Within r2SCAN + Landauer transport, Al_Ru substitution at the Σ3 (111)[1-10] STGB in CsCl-type RuAl (boundary loaded with 3.24 solute atoms per nm²) (remark: this method missed its lab check on pure metals' clean boundaries; may not be converged) is found to have a specific resistance added to the clean boundary's of 0.78 fΩ m², a specific resistance of 2.28 fΩ m², a mean electron reflection probability of 76.0 % and a Landauer conductance per area of 0.3331 ×10¹⁵ S/m².
the Σ5 (310)[001] symmetric tilt grain boundary in rock-salt TiN was studied in PBEsol (remark: not checked against measurements), where its work of separation equals 2.01 J/m².
Arsenic at an interstitial site in bixbyite indium(III) oxide in #206 (most stable configuration on the diffusion path) was studied in r2SCAN (remark: a rival form or path lies close; not checked against measurements), where its relaxation volume (charge +3, Fermi level at the valence band top) equals 19.5 Å³ and its relaxation volume (charge +3, Fermi level at the conduction band bottom) equals 35.7 Å³.
Within r2SCAN, an In atom (bonded to 6 O; 3.64 Å from the defect) at interstitial H (charge +1; as a hydroxyl; nearest metals Ga at 2.5 Å, In at 2.7 Å, Ga at 2.9 Å, Ga at 3.2 Å and In at 3.2 Å) in amorphous indium gallium oxide with an atomic In:Ga ratio of 3:1 (remark: not checked against measurements; a learned potential made the glass; without the cell's charged background, about 0.2 eV higher per unit of positive charge; with the core hole its sign may differ) is found to have an initial-state In 1s binding-energy shift (relative to its element's mean in the defect-free film) of -0.19 eV and an initial-state In 1s binding-energy shift (relative to the same atom without the defect) of 0.02 eV.
Within r2SCAN molecular dynamics, one impact of a neutral 50 eV Ar atom on initially bare Cu(111), after adding 9.1 Cl per nm² (incident along the normal, aimed at a point 0.1 Å from the middle of the widest gap between the top atoms, on a line that passes 0.09 Å from Cu 0.5 Å below the top and 1.39 Å from Cu 2.5 Å below the top, slab at 0 K) (remark: not checked against measurements; the pseudopotentials make the closest collision's repulsion too high; one trajectory, not a mean) is found to have a kinetic energy of the reflected Ar of 5.20 eV, a share of its energy that the reflected Ar keeps of 10.4 %, an exit angle of the reflected Ar (from the normal) of 4 degrees and a scattering angle of the reflected Ar (from its incident direction) of 176 degrees.
An O atom (bonded to 1 Ga and 2 Zn; 3.73 Å from the defect) at interstitial H (charge -1; as a hydroxyl; nearest metals Ga at 2.2 Å, Ga at 2.4 Å, Zn at 2.4 Å, Zn at 2.6 Å and Zn at 2.7 Å) in amorphous Ga-Zn oxide (Ga:Zn = 1:1) was studied in r2SCAN (remark: not checked against measurements; a learned potential made the glass; metals trap two of the electrons, and in HSE06 such forms are almost never as stable as charge +1; includes a lasting rearrangement of the glass; without the cell's charged background, about 0.2 eV higher per unit of positive charge; with the core hole its sign may differ), where its initial-state O 1s binding-energy shift (relative to its element's mean in the defect-free film) equals -0.37 eV and its initial-state O 1s binding-energy shift (relative to the same atom without the defect) equals -0.15 eV.
A Zn atom (bonded to 4 O; 3.32 Å from the defect) at an O vacancy (charge +2; the missing O was bonded to 1 In and 4 Zn; nearest metals Zn at 2.0 Å, Zn at 2.0 Å, In at 2.3 Å, Zn at 2.8 Å and Zn at 2.9 Å) in amorphous indium zinc oxide with an atomic In:Zn ratio of 1:3 was studied in r2SCAN (remark: not checked against measurements; a learned potential made the glass; without the cell's charged background, about 0.2 eV higher per unit of positive charge; with the core hole its sign may differ), where its initial-state Zn 1s binding-energy shift (relative to its element's mean in the defect-free film) equals -0.20 eV and its initial-state Zn 1s binding-energy shift (relative to the same atom without the defect) equals -0.01 eV.
Tantalum substituting for germanium in zinc-blende Ge0.5Si0.5 (ordered model, q = -1, spin moment 2 μ_B, without phonon-carrier scattering, n_def = 1×10²⁰ cm⁻³) was studied in HSE06 (partly with r2SCAN force constants) + T-matrix and Boltzmann transport (remark: the same calculation in r2SCAN missed its lab check on dopants that give free carriers; leaves out scattering by the defect's spin or reorientation; from a small supercell, whose images affect the defect strongly; the real, disordered material conducts heat much less well), where its mean phonon-defect scattering rate from the force-constant change alone (0.5 THz) equals 0.033 ns⁻¹, its mean phonon-defect scattering rate from the force-constant change alone (1 THz) equals 0.56 ns⁻¹, its mean phonon-defect scattering rate from the force-constant change alone (1.5 THz) equals 3.3 ns⁻¹, its mean phonon-defect scattering rate from the force-constant change alone (2 THz) equals 17 ns⁻¹, its mean phonon-defect scattering rate from the force-constant change alone (3 THz) equals 130 ns⁻¹ and its mean phonon-defect scattering rate from the force-constant change alone (4 THz) equals 63 ns⁻¹.
The reaction AlCl2* + F* → Al vacancy + AlFCl2(g) at a top Al atom (originally bonded to 4 F and 2 O) on glassy AlOF (reconstructed surface, 1.39 nm² cell) was studied in HSE06-D3(BJ)//r2SCAN+rVV10 (remark: not checked against measurements; a state may be metastable; one site of one small amorphous model), where its desorption energy of the etch product equals 5.19 eV.
Within B2GP-PLYP-D3(BJ)//ωB97X-D3(BJ), the gas-phase dissociative ionization e⁻ + GeH(OMe)2 → Ge(OMe)2 + H⁺ + 2 e⁻ (remark: not checked against measurements) is found to have a thermochemical threshold energy at 0 K of 14.60 eV.
Within r2SCAN-D4//ωB97X-D3(BJ), cleavage of the Al(SiH3)–H bond in gas-phase AlH(SiH3) (remark: not checked against measurements) is found to have a bond dissociation energy at 0 K of 2.42 eV.
Pd (single atom) / free-standing pristine 1L 1H-MoTe2 was studied in HSE06+rVV10 on r2SCAN+rVV10 geometries (remark: not checked against measurements), where its barrier to pass through the sheet from where it lands equals 1.05 eV.
The reaction O-H* + MoO2Br2 → O-MoO2Br* + HBr on amorphous HfO2 with 6.7 OH per nm² (1.19 nm² cell, gas at 10 Pa) was studied in transition-state theory on HSE06-D3(BJ)//r2SCAN+rVV10 (remark: not checked against measurements; one patch of a glass that a learned potential made; with estimated vibrations), where its log10 of the rate constant of desorption of the gaseous product in s⁻¹ (250 °C) equals 12.9.
gaseous Te(CF3)Cl was studied in PBE0-D3(BJ), where its Te-C distance (centre to ligand) equals 2.179 Å, its Te-Cl distance (centre to ligand) equals 2.319 Å, its intrinsic atomic orbital charge on the central Te equals 0.46 e and its Bader charge on the central Te equals 0.74 e.
One CO molecule in amorphous SiO2 containing one OH for every six silicon atoms (simulated as Si36O75H6) was studied in rev-vdW-DF2 on r2SCAN+rVV10 geometries (remark: not checked against measurements; the glass is a bond-switching model; in some cells one of the path's saddles is unconfirmed, so the barrier may be too low, or what the saddle joins is unconfirmed, or the top is approximate, as no saddle converged), where its barrier to permeation (highest point of the easiest path through the glass, relative to the free gas, median over 5 cells) equals 0.63 eV and its barrier to diffusion (highest point of the easiest path through the glass, relative to the lowest site, median over 5 cells) equals 0.89 eV.
H added to a Ga vacancy near the interface of amorphous Al2O3 on amorphous InGa3Zn2O8 (2.2 Å deep in a-InGa3Zn2O8, measured from interface 1) was studied in HSE06 (remark: one site in one model; this method missed its lab check), where its isotropic O-17 hyperfine coupling of the atom with the most spin (charge state +2) equals -41.7 MHz.
SnO2 (P42/mnm) with P on 6.25% of the Sn sites (1.7×10²¹ cm⁻³) (periodic array of neutral dopants, at the undoped r2SCAN lattice, no spin-orbit coupling) was studied in HSE06 on r2SCAN geometries (remark: this method missed its lab check), where its rise of the absorption edge (undoped host with as many electrons in rigid bands) equals 1.856 eV, its optical effective mass (undoped host with as many electrons in rigid bands) equals 0.430 m_e and its unscreened plasma energy (undoped host with as many electrons in rigid bands) equals 2.35 eV.
An Al atom (bonded to O and 2 C, and to N of the surface) of intact adsorbed AlMe2(OiPr) on NH2/NH-terminated β-Si3N4(0001) with 6.0 NH2 nm⁻² and 6.0 NH nm⁻² (surface coverage 0.67 nm⁻²) was studied in r2SCAN ΔSCF on r2SCAN+rVV10 geometries (remark: not checked against measurements), where its core-level Al 2p3/2 binding-energy shift (relative to Al bonded to O and 2 C in gaseous AlMe2(OiPr)) equals -2.81 eV, its initial-state part of the Al 2p3/2 shift (relative to Al bonded to O and 2 C in gaseous AlMe2(OiPr)) equals -1.68 eV and its final-state (screening) part of the Al 2p3/2 shift (relative to Al bonded to O and 2 C in gaseous AlMe2(OiPr)) equals -1.13 eV.
the gas-phase reaction TaCl4(NHtBu) → TaCl4 + NHtBu was studied in a collision-limit estimate on CCSD(T)//PBE0-D3(BJ) (remark: not checked against measurements), where its log10 of an upper bound on the high-pressure rate constant in s⁻¹ (200 °C) equals -17.3, its log10 of an upper bound on the high-pressure rate constant in s⁻¹ (300 °C) equals -10.9 and its log10 of an upper bound on the high-pressure rate constant in s⁻¹ (400 °C) equals -6.3.
Within HSE06 (relaxed in HSE06), F on O's site in amorphous Ga-Zn oxide (Ga:Zn = 2:1) (at an O site originally bonded to Ga at 1.81 Å, Ga at 1.88 Å, Zn at 1.99 Å, Fermi level at the conduction band minimum, against ½F2 and ½O2) (remark: a learned potential made the glass; not checked against measurements; one site in one model) is found to have a formation energy (charge +1) of 0.20 eV and a formation energy (charge -1) of 0.20 eV.
Within HSE06, gadolinium substituting for molybdenum in molybdenite (molybdenum disulphide) in #194 (using elemental reference phases for the atomic chemical potentials) (remark: not converged with the cell's size; a hybrid suits this metal reservoir poorly; the guest's 4f shell is frozen; not checked against measurements) is found to have a formation energy with Fermi level in mid gap of 0.78 eV, a most stable charge with Fermi level in mid gap of -1 e and a formation energy with Fermi level at valence band top (charge -1) of 1.50 eV.
Within ωB97M-V//ωB97X-D3(BJ), the gas-phase ion-pair formation e⁻ + TeH(OMe) → Te(OMe)⁺ + H⁻ + e⁻ (remark: not checked against measurements) is found to have a thermochemical threshold energy at 0 K of 10.18 eV.
H-covered Ge(100) at 3.1 H atoms/nm², starting from the clean p(2×2) buckled-dimer surface (1.28 nm² surface cell) was studied in r2SCAN+rVV10 (remark: from a provisional projection), where its mean H-Ge ICOHP (added H bonded to 1 Ge) equals -6.03 eV and its mean H-Ge bond order ICOBI (added H bonded to 1 Ge) equals 0.93.
Within transition-state theory on rev-vdW-DF2//r2SCAN+rVV10, the reaction BuSH → SBu* + H* (by S-H scission; BuSH = butanethiol) on (0001) facet of wurtzite-type ZnO bearing 5.6 bridging hydroxyl (OH) groups per square nanometer (A = 1.08 nm², P = 10 Pa) (remark: this method missed its lab check on sticking probabilities; includes a rearrangement of the surface; no saddle was found; other bonds change too; the polar slab has an unscreened field; the product can fall back, so it assumes a further step that takes 1 s) is found to have a log10 of the net rate per site in s⁻¹, ignoring competing reactions (150 °C) of 4.4, a log10 of the net rate per site in s⁻¹, ignoring competing reactions (250 °C) of 2.0, a log10 of the net rate per site in s⁻¹, ignoring competing reactions (350 °C) of -0.6 and a log10 of the net rate per site in s⁻¹, ignoring competing reactions (450 °C) of -2.4.
Within ωB97X-D3(BJ), gaseous TiF4(CO)⁻ (doublet, anion of: carbonyltetrafluorotitanium) is found to have a shortest Ti-F distance (center to ligand) of 1.872 Å, a longest Ti-F distance (center to ligand) of 1.888 Å, a Ti-C distance of 2.745 Å, a smallest C-Ti-F angle of 74 degrees, a largest C-Ti-F angle of 172 degrees and a smallest F-Ti-F angle of 100 degrees.
CaCu5-type Cu5La was studied in PBEsol + Boltzmann transport (remark: the same calculation in r2SCAN missed its lab check; the phonons aren't converged), where its phonon-limited resistivity at 295 K (along a) equals 30.2 μΩ cm, its phonon-limited resistivity at 295 K (along c) equals 14.3 μΩ cm and its phonon-limited resistivity at 295 K (averaged over directions) equals 22.0 μΩ cm.
the aqueous reaction of HF2⁻ and NH4⁺ with Si(NHSiH3)3-NH2 (a model cluster for Si3N4) that breaks the Si–N bond (explicit solvation by 3 extra waters, 1 molar etchant in preassociated form, associative channel) was studied in LC-ωPBE-D3(BJ)/SMD//B3LYP-D4 (remark: this method missed its lab check), where its Gibbs energy of the reactant complex relative to the separated reactants (25 °C) equals -6.4 kJ/mol, its Gibbs energy of the first transition state relative to the separated reactants (Si-F forms, 25 °C) equals 34.3 kJ/mol, its Gibbs energy of the intermediate relative to the separated reactants (adduct, 25 °C) equals -27.9 kJ/mol, its Gibbs energy of the second transition state relative to the separated reactants (Si-N breaks, 25 °C) equals -2.9 kJ/mol and its Gibbs energy of the product complex relative to the separated reactants (25 °C) equals -34.4 kJ/mol.
A Si atom (bonded to 2 O at 1.67 Å, 1 B at 1.94 Å and 1 Ge at 2.42 Å; bonded to the added B; 0.5 Å into the amorphous SiO2 from the interface) at a Si dangling bond (backed by two Si and one Ge, a centre of the Pb family) with B in place of the Si (charge -1; spin moment 1 μB; 1.1 Å into the Si0.5Ge0.5 from the interface) in a stack of SiO2 on Si0.5Ge0.5(001) strained to Si was studied in PBEsol ΔSCF on HSE06 geometries (remark: atoms' shifts narrowly missed their lab check; one small model of the interface; the alloy is an ordered stand-in; the frozen core made Si's shifts 12% too large in test molecules), where its initial-state part of the Si 2p shift (relative to the same atom without the defect) equals -0.58 eV and its final-state (screening) part of the Si 2p shift (relative to the same atom without the defect) equals -0.02 eV.
the reaction TaCp(CO)4* → TaCp(CO)3* + CO* on Si-terminated TaSi2(10-12) was studied in r2SCAN+rVV10//rev-vdW-DF2 (remark: this method puts whole depositions too far uphill; the surface itself rearranges), where its reaction energy (each species adsorbed separately) equals -1.75 eV.
The 96 O atoms in a-In–Ga–Zn–O with cation ratio In:Ga:Zn = 1:3:2 (sample 7, generated by quenching, no defect introduced) was studied in r2SCAN (remark: not checked against measurements; a learned potential made the glass), where its mean initial-state O 1s binding-energy shift (of the 23 bonded to 2 Ga and 1 Zn, relative to the mean of all) equals 0.00 eV, its mean initial-state O 1s binding-energy shift (of the 8 bonded to 3 Ga, relative to the mean of all) equals 0.25 eV, its mean initial-state O 1s binding-energy shift (of the 5 bonded to 1 Ga and 2 Zn, relative to the mean of all) equals -0.20 eV, its mean initial-state O 1s binding-energy shift (of the 4 bonded to 2 In and 1 Ga, relative to the mean of all) equals -0.37 eV, its mean initial-state O 1s binding-energy shift (of the 14 bonded to 1 In and 2 Ga, relative to the mean of all) equals 0.16 eV and its mean initial-state O 1s binding-energy shift (of the 5 bonded to 1 In, 2 Ga and 1 Zn, relative to the mean of all) equals 0.49 eV.
Within rev-vdW-DF2, the reaction CH2CNC* → CH2C* + CN* on Co(0001) (remark: not checked against measurements) is found to have a reaction energy (each species adsorbed separately) of -0.82 eV.
Within r2SCAN+rVV10, monoclinic ZrO2, space group P21/c, with Sc on 3.12% and Nb on 3.12% of cation sites (fully relaxed Zr30ScNbO64 supercell, one special quasi-random structure) is found to have a mean Born effective charge of Sc of 4.03 e, a mean Born effective charge of Zr of 5.31 e, a mean Born effective charge of Nb of 6.24 e and a mean Born effective charge of O of -2.65 e.